Q: What does r²SCAN give for an O atom (bonded to 2 In and 1 Ga; 3.61 Å from the defect) at interstitial H (charge -1; as a hydroxyl; nearest metals Ga at 2.2 Å, Zn at 2.4 Å, In at 2.7 Å, Ga at 2.8 Å and Zn at 2.9 Å) in low-density amorphous structure of InGaZnO4 at 5.53 grams per cubic centimetre (remark: not checked against measurements; a learned potential made the glass; metals trap two of the electrons, and in HSE06 such forms are almost never as stable as charge +1; includes a lasting rearrangement of the glass; without the cell's charged background, about 0.2 eV higher per unit of positive charge; with the core hole its sign may differ)?
A: The initial-state O 1s binding energy relative to the average for oxygen in the defect-free film is 0.58 eV and the initial-state oxygen 1s core-electron binding energy minus that of the same atom without the defect is 0.25 eV.